We ran r²SCAN-D4//ωB97X-D3(BJ) on dissociative ionization of gaseous CH₂F into CHF + H⁺ + 2 e⁻ by electron impact (remark: not checked against measurements) and found that its thermochemical threshold at 0 K is 17.85 eV.

When the W_Ga defect in zinc-blende GaP (best-case growth conditions for incorporation, μ_W = -0.43 eV and μ_Ga = -0.64 eV with the elemental standard states as zero) is calculated with r²SCAN with HSE06 band edges (remark: not checked against measurements), the defect formation energy at the valence band maximum (q = +3) is 2.55 eV, the defect formation energy at the valence band maximum (q = +2) is 2.01 eV, the defect formation energy at the valence band maximum (q = +1) is 1.78 eV, the defect formation energy at the valence band maximum (q = 0) is 2.82 eV, the defect formation energy at the valence band maximum (q = -1) is 4.27 eV and the defect formation energy at the valence band maximum (q = -2) is 6.70 eV.

We ran harmonic transition-state theory on optB88-vdW//rev-vdW-DF2 on N₂H₄* decomposition to 2 NH₂* on the (110) surface of molybdenum already carrying 1.7 cyclopentadienyl (Cp) groups per square nanometer (in-plane cell area 1.75 nm²) (remark: the same calculation in rev-vdW-DF2 missed its lab check on clean surfaces' barriers) and found that its log10 of the forward rate constant in s⁻¹ at 200 °C is 12.2, its log10 of the forward rate constant in s⁻¹ at 300 °C is 12.4, its log10 of the forward rate constant in s⁻¹ at 400 °C is 12.6 and its log10(k_rev/s⁻¹) at 300 °C, per site at unit coverages is -13.3.

When HfO₂ (Pca2₁) doped with Sn at 6.25% of the cation sublattice (σ = 0, Hf₃₀Sn₂O₆₄ SQS (one configuration), homogeneous P reversal through P4_2/nmc) is calculated with r²SCAN+rVV10 (remark: not checked against measurements), the polarization reversal barrier is 85.0 meV per formula unit, the ΔE(reversed − initial), same dopant site occupancy is 0.6 meV per formula unit and the ferroelectric polarization Ps along c, half of the total reversal 2P_s is 52.7 μC/cm².

When the reactant complex for WCl₅ + cyclo[NHSiH₂NHSiH₂] → W(NHSiH₂NHSiH₂Cl)Cl₄ in the gas phase (doublet; second reactant: a molecular model of a silazane ring of two Si; surface modeled: silicon nitride) is calculated with r²SCAN-D4//ωB97X-D3(BJ) (remark: not checked against measurements; a structure keeps a stray imaginary mode; strong spin-orbit coupling is left out), the ΔH(298 K) relative to separated reactants is -95.2 kJ/mol.

We ran r2SCAN on InGaZnO4 (R3m) with Al on 4% of the Zn sites (4.9×10²⁰ cm⁻³) (crystal with Ga and Zn in separate layers, periodic array of neutral dopants, at the undoped r2SCAN lattice, site symmetry 3m) (remark: not checked against measurements) and found that its average distance from Al to its nearest neighbors is 1.809 angstrom, its shortest bond length around Al is 1.808 angstrom, its largest first-shell Al–neighbor separation is 1.812 angstrom, its off-site displacement of the aluminum atom is 0.01 angstrom and its average distance from the original host atom to its nearest neighbors before substitution is 1.987 angstrom.

We ran r2SCAN on oxygen vacancy in amorphous Ga–Zn–O (Ga:Zn = 5:1) (174-atom supercell, sample 6) (remark: a learned potential made the glass; not checked against measurements; the RPA puts such levels lower in energy) and found that its (+2/0) charge transition level below the conduction band minimum, between the most stable site of each charge state is 0.10 eV.

We ran optB88-vdW//r²SCAN+rVV10 on tetrakis(dimethylamido)hafnium adsorbed on a full inhibitor layer of (dimethylamino)dimethyl(octyl)silane (bound by SiMe2(nOct)(NMe2) → SiC12H28N* + ½ H2; 1.3 per nm²), less one molecule per cell, on Cu (111), bare (A = 1.48 nm² per cell) (remark: not checked against measurements) and found that its non-dissociative adsorption energy (negative if bound) is -1.62 eV.

When Al on Si's site in ZrSiO4 in I41/amd is calculated with HSE06 (remark: the host's gap may be too narrow; not checked against measurements), the acceptor ionization energy (0/-) is 0.62 eV and the (0/-) thermodynamic transition level below the conduction band edge is 5.83 eV.

When a free-standing (100) slab of tetragonal (P42/nmc) HfO₂ with 12 cation layers (indices defined for lattice constants 3.6, 3.6, 5.2 Å, nothing adsorbed) is calculated with PBEsol on r²SCAN+rVV10 geometries (remark: not checked against measurements; it may have no barrier to the lower form; only metastable), the surface formation energy (mean of both faces) is 1.46 J m⁻², the relative energy ΔE referenced to monoclinic P21/c bulk is 414.6 meV per cation and the magnitude of the vacuum potential step across the slab is 0.91 eV.

We ran r²SCAN ΔSCF on r²SCAN+rVV10 geometries on a surface Al atom (bonded to 6 Ru and 4 Al, and to C of the adsorbate; level with the adsorbate-free surface's top heavy atom) beside reacted ZnMe2 (split into CH3Zn (on Ru) and CH3 (on Al and Ru)) on bare RuAl (110) substrate (coverage 1.00 × 10¹⁴ cm⁻²) (remark: its lab check passed, but had no case like this; other products may be lower) and found that its EB(Al 2p3/2) − EB(substrate Al 2p3/2) is 0.69 eV, its Al 2p3/2 CLS in the initial-state approximation, relative to the substrate peak is 0.76 eV and its final-state (screening) contribution to the Al 2p3/2 binding energy shift from the substrate line is -0.07 eV.

When wurtzite Al₀.₈₆Sc₀.₁₄N(0001) sandwiched between short-circuited Ru(0001) electrodes (8 cation planes thick, ordered alloy with zigzag chains of the rarer cation, hcp Ru strained to fit the film, abrupt single-domain model, planes counted from the interface that the polarization points away from) is calculated with r²SCAN+rVV10 (remark: not checked against measurements), the polar cation–anion offset (out of plane, cation plane no. 7) is 0.57 angstrom and the polar cation–anion offset (out of plane, cation plane no. 8) is 0.60 angstrom.

We ran r²SCAN on r²SCAN+rVV10 geometries on the reaction Si-F + HCl → Si-Cl + HF of one molecule with one Si-F bond in fluorinated silicate glass (SiOF) containing 7 at.% F (Si₃₆F₈O₆₈ cell) (for a single 1.58 Å bond chosen for its low-energy transition state, bond lengths at the attacked atom Si–F 1.58 Å and Si–O 1.60, 1.61 and 1.61 Å, departing F bound to 1 Si) (remark: not checked against measurements; the glass is a bond-switching model) and found that its relative energy ΔE of the reactant complex (free gas + empty glass = 0) is 0.02 eV.

We ran RPBE at r²SCAN's lattice on the Cᵢ defect in beta-Ga₂O₃ in C2/m, No. 12 (C1 geometry, q = +2) and found that its ⟨d(C–O)⟩ over 2 O neighbors of the defect C is 1.295 angstrom.

When the etch step (*O)3Si(OH) + FNO(g) → (*O)3SiF + OH(NO)(g) (FNO replacing OH) on OH-covered amorphous SiO₂ (4.1 nm⁻²) (initial d(Si–O) = 1.59, 1.61, 1.64, 1.65 Å at one Si site, 1.45 nm² supercell) is calculated with ωB97M-V//r²SCAN+rVV10 (remark: r2SCAN+rVV10 missed its lab check on barriers; a lower path may exist; one patch of a glass that a learned potential made; one site of one small amorphous model; the saddle may be that of another motion; the surface is metastable, as it has a lower form), the E(TS) − E(adsorbed state) is 0.68 eV, the energy of the TS referenced to the separated reactants is 0.24 eV, the Ea,rev (from the adsorbed products) is 0.99 eV and the overall barrier height with desorption, max(Ej − Ei) for state j after state i is 0.68 eV.

When the (V_Ge + Fᵢ) complex in zinc-blende SiGe in F4̄3m, No. 216 (an ordered alloy, charge -1, spin 1, about Cs symmetry, nucleus: Si with 4 Ge at 2.40 to 2.41 Å, 2.41 Å from the atom with the most spin, mean of 2 alike) is calculated with HSE06 (remark: the isotropic part lacks core polarization), the isotropic part of the ²⁹Si hyperfine tensor is -10.3 MHz and the axial component b of the ²⁹Si hyperfine tensor (A∥ = a + 2b) is -2.57 MHz.

When one CO molecule in hydrogenated amorphous silicon carbide (SiC:H) with 42% H (modelled as Si40C44H60) (at one cell's lowest site, centred 2.43 Å from the nearest atom of the undisturbed glass, closest contact C to H 2.40 Å) is calculated with r²SCAN+rVV10 (remark: not checked against measurements; the glass is a bond-switching model; for the intact gas, which may also react with the glass), the binding energy of the dissolved species in the host (free gas as zero, negative if bound) is -0.24 eV and the change in zero-point energy on dissolution is 0.03 eV.

We ran B2GP-PLYP-D3(BJ)//ωB97X-D3(BJ) on dissociative electron ionisation of an isolated C₆F₆ molecule into C₆F₅⁺, atomic fluorine and 2 outgoing electrons (parent molecule: hexafluorobenzene) (remark: this method's mean absolute error is over its lab check's limit; a ground state's spin is unsure) and found that its thermochemical threshold at 0 K is 14.90 eV.

We ran r²SCAN+rVV10 + harmonic transition-state theory on rescaled rev-vdW-DF2 geometries and vibrations on outward diffusion of N at the Rh(110) surface (1.6 N atoms/nm², from its most stable site 2.15 to 4.3 Å deep to that up to 2.15 Å deep) (remark: run without spin, though it may be magnetic) and found that its log₁₀ rate constant (s⁻¹) at 200 °C is 0.3, its log₁₀ rate constant (s⁻¹) at 300 °C is 2.5 and its log₁₀ rate constant (s⁻¹) at 400 °C is 4.0.

We ran r²SCAN+rVV10 on a C atom (bonded to H, 2 C and Ru; C-C 1.41 to 1.43 Å, C-Ru 2.32 Å; one of 2 alike) of intact adsorbed Ru(EtCp)2 on bare W(110) (coverage 0.88 per nm²) (remark: partly dissociated, with a bond stretched by over 18%) and found that its bonded C–H distance is 1.08 angstrom and its z − z(top heavy atom of the adsorbate-free surface) is 3.9 angstrom.

When wurtzite ZnO doped with La (12.5% of cation sites), charge-compensated by cation vacancies (6.25% of cation sites) (zero stress, one Zn₃₉La₆O₄₈ special quasirandom structure (SQS)) is calculated with r2SCAN (remark: not checked against measurements), the ε⊥^S (static, E ⊥ c) is 12.67 and the κ33 (static, fixed strain) is 12.60.

When the shifted antiphase boundary on (110) in BeSe in F4̄3m, No. 216 (after in-plane rigid-body translation from the ideal structure, repeat period 30 Å) is calculated with r2SCAN (remark: not checked against measurements), the calculated band gap reduction is 0.085 eV, the valence-band offset relative to the perfect crystal (positive when the edge is higher) is 0.078 eV and the conduction band offset relative to the perfect crystal (positive upward) is -0.007 eV.

We ran RPBE//rev-vdW-DF2 on the reaction PF3* → PF2* + F* on Si-terminated PtSi(011) (axes b < a < c) and found that its transition-state energy referenced to the vapor-phase reactant is 0.84 eV.

When an O atom (neighbours Zn at 1.89 Å (which has 4 O), Zn at 2.03 Å (4 O), Zn at 2.04 Å (3 O), In at 2.45 Å (6 O); 2.59 Å from the defect) at an O vacancy (charge 0; the missing O was bonded to 1 In and 3 Zn; nearest metals Zn at 1.6 Å, Zn at 1.8 Å, In at 1.9 Å, Zn at 2.5 Å and Ga at 3.3 Å) in InGaZnO₄ in the amorphous phase is calculated with HSE06 on r²SCAN geometries (remark: such values missed their lab check; a learned potential made the glass), the nuclear quadrupole coupling constant C_Q of ¹⁷O is -2.23 MHz and the EFG tensor asymmetry is 0.79.